Cs3MoO3Cl3 in R3; HSEsol; calculated electronic band gap 4.70 eV
K2CdSiTe4 in I-42m, I-42m order with 100% unlike pairs; PET-MAD-S 1.6 (machine-learned potential); mean atomic volume 33.3 A^3/atom